Formula  System  Method  Remark  Energy relative to the bulk cubic (fluorite, Fm-3m) phase and free H2O at 0 K [meV per cation]
unsupported (100) thin film of fluorite-structured CeO2 (Fm-3m) with 6 cation layers  4 H2O adsorbed on each surface per 29 Å² cell  LDA on r²SCAN+rVV10 geometries  not checked against measurements  -432.3